compound  system  method  length of the In-C bond before it breaks [Å]
otherwise clean InP(110)  reaction CH3* → CH3(g) (desorption of a radical) at a surface In atom, a neighbouring P bears nothing, 1.47 nm² cell  r2SCAN+rVV10  2.16